DFT results

SrCaH4 (100) [#31], 9.3 Å film by optB88-vdW (remark: doubtful: it includes the strain energy of another functional's geometry) => surface energy σ 0.74 J m-2